Computed values

Q: What does r2SCAN give for FeNiZn2 [P4/mmm, tetragonal]?
A: The density of states within about 0.2 eV of the Fermi energy is 0.428 states/eV per atom, the mean carrier speed at the Fermi energy is 4.932 10⁵ m/s, the electron spin polarization in an energy window around EF is -33.16 % and the max. atomic spin moment ms is 2.825 μ_B.